Computed values

VHf2S4Se2 (No. 164) by LDA -> N(E) within ~0.4 eV of EF 0.308 states/eV per atom, spin polarization near the Fermi level 61.24 %, largest local spin magnetic moment μ_spin 1.154 μB
Cu2BeBr4 (No. 121), S substituting for Br, sublattice concentration 1/20 by PBEsol (remark: doubtful: the moment doesn't fit the electron count, so bands are partly filled on this k-mesh) -> theoretical largest energy gap near the Fermi level 1.916 eV, theoretical energy separation between the highest filled and lowest empty states 0.000 eV
Mo2Nb5Ti5 (No. 12), neutral vacancy on the Ti sublattice (next to 3 Mo, 8 Nb and 3 Ti), pure-element reservoirs, 36-atom supercell by r2SCAN -> formation enthalpy 2.35 eV
PtTiSe3Te (No. 156), Rh substituting for Pt, sublattice concentration 1/4 by rVV10 -> N(E) within ~0.4 eV of EF 0.585 states/eV per atom
SnTaSe2(11-20) (No. 187), 10.2-Å-thick slab by PBEsol -> work function Φ 4.21 eV
InAgSe2O8 (No. 12), neutral vacancy on the O sublattice (site 3 of 3), 36-site supercell by PBE0 -> theoretical largest energy gap near the Fermi level 3.759 eV, theoretical energy separation between the highest filled and lowest empty states 3.759 eV
SnCd3Se4(1 0 0) (No. 121), 12.5-Å-thick slab by AM05 -> IP 5.19 eV
Ga2PdRhLa(1 0 0) (No. 129), 8.7-Å-thick slab by HSE06 -> theoretical band-gap energy 0.00 eV
CrNi2 (I4/mmm), (001) surface, 21.3 Å film by HSE06 -> work function Φ 4.25 eV
nickel trialuminide (No. 47), Cu substituting for Ni, sublattice concentration 1/8 by PET-OMat-S (machine-learned potential) -> energy of substitution 0.90 eV
AgRh3Ba8 (No. 166) by r2SCAN -> lattice constant a 9.228 Å, unit-cell parameter c 21.81 Å
AlCo2Zr2(0 1 0) (No. 71), 7.8-Å-thick slab by HSE06 -> theoretical band-gap energy 0.00 eV